crystal & functional & remark & result \\
\hline
TiI4 + SiH3N(CH3)2 → Ti(N(CH3)2)I3 + SiH3I (ligand exchange, gas phase) & r2SCAN-D4//ωB97X-D3(BJ) & not checked against measurements & enthalpy of reaction at 298 K -6.2 kJ/mol \\
gas-phase reaction Al(CH3)Cl2 → AlCl + CH3Cl & optB88-vdW//PBE0-D3(BJ) & not checked against measurements & reaction enthalpy at 298 K 271.9 kJ/mol \\